Task: estimate the ωB97X-D3(BJ) result for the saddle point of the gas-phase Si(CH3)3(OCH3) + c-(NHSiH2NHSiH2) → Si(CH3)3(NHSiH2NHSiH2OCH3) reaction (singlet path; second reactant: a molecular model of a silazane ring of two Si; surface modeled: silicon nitride).
Answer: magnitude of the imaginary frequency 60 cm-1 and total Hirshfeld charge on the first reactant's atoms 0.07 e

Q: What does ωB97X-D3(BJ) give for the transition state of the gas-phase silylation TiI4 + SiHCl3 → Ti(SiCl3)I3 + HI (singlet path)?
A: The magnitude of the imaginary frequency is 766 cm-1 and the total Hirshfeld charge on the first reactant's atoms is 0.16 e.

Task: estimate the ωB97X-D3(BJ) result for the saddle point for the gas-phase WOCl4 + Al(C2H5)3 → WO(C2H5)Cl3 + Al(C2H5)2Cl ligand-exchange reaction (reaction path with 2S+1 = 1).
Answer: magnitude of the imaginary frequency 82 cm-1 and total Hirshfeld charge on the first reactant's atoms -0.06 e

Q: What does ωB97X-D3(BJ) give for the BBr3 + HI → BBr2I + HBr TS (protolysis, gas phase) (reaction path with 2S+1 = 1)?
A: The magnitude of the imaginary frequency is 882 cm-1, the Br-I distance (additional bond between the two reactants) is 3.27 Å, the Br-I Mayer bond order (additional bond between the two reactants) is 0.13 and the total Hirshfeld charge on the first reactant's atoms is -0.15 e.

Q: What does ωB97X-D3(BJ) give for the transition state of the gas-phase abstraction Ni(dmap)2 + H → Ni(CH3N(CH2)CH2CH(CH3)O)(dmap) + H2 (doublet path; dmap: 1-dimethylamino-2-propoxide) (remark: spin-contaminated)?
A: The magnitude of the imaginary frequency is 1387 cm-1, the total Hirshfeld charge on the first reactant's atoms is 0.05 e and the net spin population on the first reactant's atoms is 0.59.

Q: What does ωB97X-D3(BJ) give for the activated complex in the gas-phase conversion of HfCl4 and Si(OH)2(OSiH3)2 into Hf(OSi(OH)(OSiH3)2)Cl3 and HCl (singlet path; second reactant: a molecular model of a geminal silanol; surface modeled: silica) (remark: another of the model's groups binds in the highest saddle, which may lie too low)?
A: The magnitude of the imaginary frequency is 471 cm-1, the Hf-O distance (additional bond between the two reactants) is 2.32 Å, the Hf-O Mayer bond order (additional bond between the two reactants) is 0.31 and the total Hirshfeld charge on the first reactant's atoms is -0.03 e.

Q: What does ωB97X-D3(BJ) give for the transition state of the gas-phase reaction HfCl4 + Si(OH)(CH3)(OSiH3)2 → Hf(OSi(CH3)(OSiH3)2)Cl3 + HCl (singlet path; second reactant: a molecular model of a silanol beside a methyl; surface modeled: a low-k organosilicate) (remark: another of the model's groups binds in the highest saddle, which may lie too low)?
A: The magnitude of the imaginary frequency is 442 cm-1, the Hf-O distance (additional bond between the two reactants) is 2.31 Å, the Hf-O Mayer bond order (additional bond between the two reactants) is 0.31 and the total Hirshfeld charge on the first reactant's atoms is -0.04 e.

Task: estimate the ωB97X-D3(BJ) result for the saddle point for the gas-phase SiHCl3 + SiH2I2 → SiHCl2I + SiH2ClI ligand-exchange reaction (reaction path with 2S+1 = 1).
Answer: magnitude of the imaginary frequency 115 cm-1 and total Hirshfeld charge on the first reactant's atoms -0.18 e